1. lanthanum sulfide (LaS) (Immm): DFT-PBE near-Fermi-level density of states (DOS, window half-width ≈ 0.4 eV) 0.478 states/eV per atom
2. Al2Ti4CN (P-3m1): PET-OMat-S (machine-learned potential) V/N 13.6 Å³/atom
3. GaSe, I substituting for Se in a sheet, 1 in 18: DFT (LDA) (remark: doubtful) work function 4.18 eV
4. Ni-Fe compound NiFe (Cmmm), point defect Cu(Fe) (site 1 of 2), 1 out of 18: MACE-MPA-0 (machine-learned potential) energy of substitution 0.14 eV